Crystal; Case; Method; Remark; Ground-state QTAIM charge of O [e]; Bader atomic charge q(O) in the core-hole final state, hole charge counted [e]
α-cristobalite SiO2 (101) with silanol number αOH = 4.9 nm⁻² (single silanols); "surface O atom (bonded to H and Si, and to Hf of the adsorbate; level with the adsorbate-free surface's top heavy atom) beside the adsorbed product of the step Hf-O-H* + ZnEt2 → Hf-O-ZnEt* + C2H6 (earlier: HfCl4 binds at O-H and loses Cl as HCl, then H2O replaces the grafted group's Cl with OH, releasing HCl (three times)), surface coverage 0.61 nm⁻²"; r2SCAN on r2SCAN+rVV10 geometries; the product may have lower forms; -1.47; -0.90